Computed values

When La2WO6 [Pmn21] is calculated with r2SCAN meta-GGA, the mass per unit volume is 6.82 g cm⁻³, the decomposition energy ΔE$_{d}$ (compound minus competing phases) is 7 meV atom⁻¹ and the energy of cohesion is 6.92 eV atom⁻¹.

When a neutral Mg vacancy defect (Vac$_{\mathrm{Mg}}$) in orthorhombic MgAuZn$_{2}$ [Cmcm] (Mg-rich) is calculated with r2SCAN meta-GGA, the defect formation energy is 1.5 eV.

We ran G0W0 from r2SCAN on monoclinic Bi$_{2}$O$_{2}$(SO$_{4}$) [C2/c] and found that its one-shot GW band gap is 4.57 eV.

We ran r2SCAN+rVV10 on a neutral Cd vacancy in Ag2CdGeTe4 [I-4] (Cd-rich) and found that its defect formation energy is 1.5 eV.

We ran r2SCAN0 on orthorhombic Ba$_{16}$SbO$_{15}$ [Fmmm] and found that its volume per atom is 22 Å³ per atom.

We ran r2SCAN meta-GGA on tetragonal Fe$_{3}$Pd$_{2}$ [I4/mmm] and found that its ΔE$_{f}$ is -0.1 eV atom⁻¹.

We ran r2SCAN meta-GGA on Ag16Cu8NiO4(PO4)7 [P1] and found that its net magnetization is 0.0 Bohr magnetons per atom.

We ran r2SCAN meta-GGA on a neutral O vacancy in X2-Sc2SiO5 [C2/c] (O-rich) and found that its defect formation energy is 6.0 eV.

When a (10$\bar{1}$4)-oriented surface of rhombohedral CaCdO$_{2}$ [R$\bar{3}$m] is calculated with r2SCAN+rVV10, the E$_{surf}$ is 0.9 J m⁻².

We ran r2SCAN meta-GGA on tetragonal Ag$_{2}$InBO$_{4}$ [I$\bar{4}$] and found that its mass per unit volume is 6.77 g cm⁻³, its decomposition energy ΔE$_{d}$ (compound minus competing phases) is 165 meV atom⁻¹ and its energy of cohesion is 4.53 eV atom⁻¹.

We ran Slack's formula on r2SCAN's elastic constants on zircon-type scandium vanadate [I4$_{1}$/amd] and found that its lattice thermal conductivity at 300 K from the Slack model is 2.8 W/m·K.

When monoclinic ScTi$_{2}$N$_{3}$ [C2/m] is calculated with r2SCAN meta-GGA, the ΔE$_{f}$ is -2.0 eV atom⁻¹.

We ran band alignment (HSE06, as a correction to r2SCAN+U+rVV10) on a (121)-oriented surface of orthorhombic erbium chromite (remark: about 0.4 eV less on a face of like energy; 4f levels left out) and found that its VBO for holes coming from CdTe (HSE06, most stable face) is 1.11 eV and its HSE06 min(CBO, VBO) vs. CdTe is 1.11 eV.

We ran r2SCAN meta-GGA on a (10$\bar{1}$)-oriented surface of monoclinic Sc$_{5}$ZrN$_{6}$ [C2/m] and found that its H$_{2}$ adsorption energy ΔE$_{ads}$ in the molecular state from r2SCAN is -0.10 eV.

We ran r2SCAN meta-GGA on a neutral O vacancy defect (Vac$_{\mathrm{O}}$) in trigonal K$_{4}$Zr$_{5}$O$_{12}$ [P$\bar{3}$m1] and found that its change in total cell magnetization due to one vacancy is 0.00 Bohr magnetons.

We ran r2SCAN meta-GGA on rhombohedral Ra$_{2}$Mg$_{17}$ [R$\bar{3}$m] and found that its net magnetization is 0.0 Bohr magnetons per atom.

When a (221)-oriented surface of cubic Rh$_{3}$BiH [Pm$\bar{3}$m] is calculated with r2SCAN meta-GGA, the E$_{vac}$ − E$_{F}$ is 4.3 eV.

When triclinic Ba$_{16}$TiSn$_{7}$S$_{32}$ [P1] is calculated with DD-r2SCANH with spin-orbit coupling, the calculated E$_{gap}$ is 3.7 eV.

When a neutral Sb vacancy defect (Vac$_{\mathrm{Sb}}$) in tetragonal LaAuSb$_{2}$ [P4/nmm] (Sb-rich) is calculated with r2SCAN meta-GGA, the defect formation energy is 1.1 eV.

When rhombohedral Cu$_{2}$Cd$_{3}$P$_{10}$ [R3m] is calculated with r2SCAN meta-GGA, the net magnetization is 0.0 Bohr magnetons per atom.

We ran r2SCAN meta-GGA on half-Heusler ZrRhSb and found that its compression modulus is 149 GPa.

We ran r2SCAN meta-GGA on a (110)-oriented surface of orthorhombic MnPd$_{3}$Ge$_{2}$ [Pnma] and found that its E$_{vac}$ − E$_{F}$ is 4.5 eV.

We ran r2SCAN meta-GGA on cubic In$_{2}$Ir$_{2}$O$_{7}$ [Fd$\bar{3}$m] and found that its largest site-resolved magnetic moment is 0.47 Bohr magnetons, its magnetization is 0.19 T, its magnitude of the spin polarisation of the Fermi-level density of states is 100 % and its energy change from FM to the most stable non-FM ordering is 21 meV per magnetic atom.

We ran r2SCAN meta-GGA on tetragonal YGa$_{7}$(BF$_{4}$)$_{8}$ [I$\bar{4}$2m] and found that its volume per atom is 18 Å³ per atom.

When Ag2In2Te3S [C2] is calculated with HSE06+D3, the net magnetization is 0.0 Bohr magnetons per atom.

When a (21$\bar{3}$0)-oriented surface of trigonal Cs$_{2}$PtC$_{2}$ [P$\bar{3}$m1] is calculated with r2SCAN meta-GGA, the E$_{surf}$ is 0.3 J m⁻².

We ran r2SCAN meta-GGA on monoclinic CaPdSi [P2$_{1}$/c] and found that its compression modulus is 67 GPa.

We ran r2SCAN meta-GGA on orthorhombic TaCu$_{3}$ [Pmmn] and found that its G is 66 GPa and its Young's modulus (Y) is 177 GPa.

We ran r2SCAN+rVV10 on rhombohedral Ca$_{2}$RhZn$_{3}$ [R$\bar{3}$m] and found that its G is 35 GPa and its Young's modulus (Y) is 90 GPa.

When a (211)-oriented surface of orthorhombic MgCoAl$_{4}$ [Pmma] (no spin) is calculated with r2SCAN meta-GGA, the E$_{surf}$ is 1.3 J m⁻².

We ran HSE06 hybrid DFT on RbCuO [I4/mmm] and found that its calculated E$_{g}$ (direct) is 2.78 eV and its bandgap calculated with spin–orbit coupling (SOC) is 2.76 eV.

When a (201)-oriented surface of monoclinic LaYO$_{2}$(O$_{2}$) [Cm] is calculated with r2SCAN meta-GGA, the E$_{surf}$ is 0.9 J m⁻².